DFT results

Crystal; Space group; Case; Method; V/N [Å^3/atom]
Cu3AsTe4; Pmn21; -; PET-OMat-S (machine-learned potential); 27
NaBrF2; R-3m; at 15 GPa; LDA; 13
Pd3Ni2Co4; Immm; -; MACE-MPA-0 (machine-learned potential); 13
In2CaO4; R-3m; -; rev-vdW-DF2; 15
Pb5S2SeTe2; I4mm; at 6 GPa; LDA; 27
AlIn3Br12; C2; +1.6% biaxial strain in the (100) plane; r²SCAN+D3(BJ); 31
Cu7MgS5Se3; P3m1; +1.5% biaxial strain parallel to (0001); SOGGA; 18
Ti6Si2BC; C2/m; +1% biaxial strain in the (001) plane; PBEsol; 14
In3Ag13; Amm2; -; MACE-MPA-0 (machine-learned potential); 19
Rb3K3Cd6AsP5; P31m; -; PBEsol; 29
Ag8In3Sb; R3m; -; PBEsol; 19
GaScY2N4; Pmm2; -; MACE-MPA-0 (machine-learned potential); 13